DFT results

HSE06 with spin–orbit coupling predicts that positive charge carriers (holes) in germanium(IV) oxide (GeO2) [No. 5] (remark: The holes are so heavy that they may hop rather than move in bands, which the calculation assumes) has a Seebeck coefficient (1e+18 cm⁻³ doping, 300 K) of 724 uV/K, a Seebeck coefficient (1e+19 cm⁻³ doping, 300 K) of 525 uV/K, a Seebeck coefficient (1e+20 cm⁻³ doping, 300 K) of 330 uV/K and a Seebeck coefficient (1e+21 cm⁻³ doping, 300 K) of 156 uV/K.
HSE06 with spin–orbit coupling gives electrons in BaBi2O5 [Cmcm] a Seebeck coefficient (1e+18 cm⁻³ doping, 300 K) of -13 uV/K, a Seebeck coefficient (1e+19 cm⁻³ doping, 300 K) of -44 uV/K, a Seebeck coefficient (1e+20 cm⁻³ doping, 300 K) of -75 uV/K and a Seebeck coefficient (1e+21 cm⁻³ doping, 300 K) of -15 uV/K.
HSE06 with spin–orbit coupling gives negative charge carriers (e⁻) in KAuS [No. 63] a Seebeck coefficient (1e+18 cm⁻³ doping, 300 K) of -439 uV/K, a Seebeck coefficient (1e+19 cm⁻³ doping, 300 K) of -244 uV/K, a Seebeck coefficient (1e+20 cm⁻³ doping, 300 K) of -82 uV/K and a Seebeck coefficient (1e+21 cm⁻³ doping, 300 K) of -30 uV/K.
HSE06 with spin–orbit coupling gives holes in BaAgSF [P4/nmm] a Seebeck coefficient (1e+18 cm⁻³ doping, 300 K) of 628 uV/K, a Seebeck coefficient (1e+19 cm⁻³ doping, 300 K) of 430 uV/K, a Seebeck coefficient (1e+20 cm⁻³ doping, 300 K) of 234 uV/K and a Seebeck coefficient (1e+21 cm⁻³ doping, 300 K) of 57 uV/K.
r2SCAN with spin–orbit coupling predicts that positive charge carriers (holes) in Sr2InTaO6 [No. 87] has a Seebeck coefficient (1e+18 cm⁻³ doping, 300 K) of 774 uV/K, a Seebeck coefficient (1e+19 cm⁻³ doping, 300 K) of 576 uV/K, a Seebeck coefficient (1e+20 cm⁻³ doping, 300 K) of 378 uV/K and a Seebeck coefficient (1e+21 cm⁻³ doping, 300 K) of 186 uV/K.
r2SCAN with spin–orbit coupling predicts that positive charge carriers (holes) in Ag5BiSe4 [No. 71] (remark: The undoped crystal's own electrons and holes change the coefficient by 10 μV/K or more up to 10¹⁹ per cm³ at 300 K, up to 10²⁰ at 600 K and up to 10²⁰ at 900 K, and the second set's often at heavier doping and lower temperature too. Those values, of which some even have their sign reversed, hang on the gap, and on giving electrons and holes the same relaxation time. r2SCAN usually makes a gap too narrow. HSE06 gives these bands a gap of 0.43 eV) has a Seebeck coefficient (1e+18 cm⁻³ doping, 300 K) of 7 uV/K, a Seebeck coefficient (1e+19 cm⁻³ doping, 300 K) of 161 uV/K, a Seebeck coefficient (1e+20 cm⁻³ doping, 300 K) of 156 uV/K and a Seebeck coefficient (1e+21 cm⁻³ doping, 300 K) of 32 uV/K.
HSE06 with spin–orbit coupling gives negative charge carriers (e⁻) in α-triberyllium dinitride a Seebeck coefficient (1e+18 cm⁻³ doping, 300 K) of -424 uV/K, a Seebeck coefficient (1e+19 cm⁻³ doping, 300 K) of -232 uV/K and a Seebeck coefficient (1e+20 cm⁻³ doping, 300 K) of -80 uV/K.
HSE06 with spin–orbit coupling predicts that positive charge carriers (holes) in SbAsS3 [No. 62] has a Seebeck coefficient (1e+18 cm⁻³ doping, 300 K) of 607 uV/K, a Seebeck coefficient (1e+19 cm⁻³ doping, 300 K) of 410 uV/K, a Seebeck coefficient (1e+20 cm⁻³ doping, 300 K) of 224 uV/K and a Seebeck coefficient (1e+21 cm⁻³ doping, 300 K) of 80 uV/K.